Simulation summary

Q: What does transition-state theory on r2SCAN+rVV10 give for the etch step (*NH)Si(CH3)3 + HF(g) → *NH2 + SiF(CH3)3(g) (HF breaking the last Si-N back bond) on single-silanol-terminated (101) surface of α-cristobalite SiO2 with a hydroxyl density of 4.9 nm⁻² (periodic slab with a lateral area of 1.63 nm²) (remark: this method missed its lab check on barriers; a higher saddle may lie on the way; the saddle covers only a later part of the step)?
A: The log₁₀ of the barrier-crossing rate (s⁻¹ per free site) from the gas phase at 250 °C and 1 Torr is 3.6, the log₁₀ of the barrier-crossing rate (s⁻¹ per free site) from the gas phase at 600 °C and 1 Torr is 2.7, the base-10 logarithm of the first-order rate constant in s⁻¹ for reaction of the adsorbed reactant at 25 °C is 2.1, the base-10 logarithm of the first-order rate constant in s⁻¹ for reaction of the adsorbed reactant at 250 °C is 6.6 and the base-10 logarithm of the first-order rate constant in s⁻¹ for reaction of the adsorbed reactant at 600 °C is 9.0.